{"formula": "monoclinic BaCo₂O₄", "sg": "C2, monoclinic", "xc": "r2SCAN+U", "density ρ [g/cm^3]": 4.84}